Calculated properties

Zr6Ti3VAg2 [I4mm] was studied in PBEsol (remark: doubtful: the cell and its end members may not have kept one structure), where its enthalpy of mixing ΔH_mix from the P4/mmm end members Zr3Ti2Ag and Zr3V2Ag equals 12.52 meV/atom.